Calculated properties

Task: estimate the ωB97M-V/C-PCM//B3LYP-D4 result for the aqueous cleavage of the B-O bond of [B(OH)F2-OSiH3]⁻ (a cluster model of borosilicate glass) by HF with H3O⁺ (3 further explicit waters, etchant at 1 mol/L, its parts already together, dissociative path) (remark: this method missed its lab check; the change with temperature is unreliable).
Answer: per-bond log10 TST rate (rate in s⁻¹) for 1 M preassociated etchant at T = 80 °C 5.4